Computed values

crystal, symmetry, system, theory, remark, result
4H-SiC, P63mc, "interstitial C next to interstitial O, 4H polytype, charge +1, spin 1/2, about Cs symmetry, nucleus: O with 1 C at 1.46 Å and 2 Si at 1.67 to 1.74 Å, part of the defect, 2.18 Å from the atom with the most spin", HSE06 hybrid DFT, -, "¹⁷O isotropic hyperfine coupling constant 2.40 MHz; axial component of the ¹⁷O hyperfine tensor, (A∥ − A_iso)/2 -0.39 MHz; ¹⁷O quadrupole coupling constant 7.27 MHz; EFG asymmetry (V_xx − V_yy)/V_zz 0.81; net spin within the atom's Voronoi cell 0.005 electrons; p contribution to the site's PAW-sphere spin magnetisation -0.001 electrons"
Si2N2O, Cmc21, "O on N's site next to interstitial H, charge -1, spin 1/2, about C1 symmetry, nucleus: O with 2 Si at 1.66 to 1.76 Å, 1.76 Å from the atom with the most spin", r²SCAN on HSE06 geometries, this charge is never the stable one; in a test radical the isotropic part was over 25% off the all-electron value, "¹⁷O isotropic hyperfine coupling constant -97.7 MHz; axial component of the ¹⁷O hyperfine tensor, (A∥ − A_iso)/2 -33.5 MHz"
anatase TiO2, -, "titanium vacancy defect, charge -1, spin 1/2, about Cs symmetry, nucleus: O with 1 O at 1.31 Å and 1 Ti at 2.04 Å, part of the defect and with the most spin", PBEsol on HSE06 geometries, this charge is never the stable one; the state is in doubt, "¹⁷O isotropic hyperfine coupling constant -16.1 MHz; axial component of the ¹⁷O hyperfine tensor, (A∥ − A_iso)/2 -87.8 MHz; net spin within the atom's Voronoi cell 0.519 electrons"
ordered Hf0.5Zr0.5O2, Pc, "aluminum replacing zirconium, polar orthorhombic phase, Hf and Zr in alternate (001) planes, charge +1, spin 1, about C1 symmetry, nucleus: O with 2 Hf at 2.02 to 2.21 Å and 1 Zr at 2.15 Å, 2.65 Å from the atom with the most spin", HSE06 hybrid DFT, "a lower, rearranged state exists", "¹⁷O isotropic hyperfine coupling constant -4.77 MHz; axial component of the ¹⁷O hyperfine tensor, (A∥ − A_iso)/2 -5.08 MHz; ¹⁷O quadrupole coupling constant 1.85 MHz; EFG asymmetry (V_xx − V_yy)/V_zz 0.59; net spin within the atom's Voronoi cell 0.058 electrons; atomic s spin population ρ_s (PAW sphere) 0.002 electrons"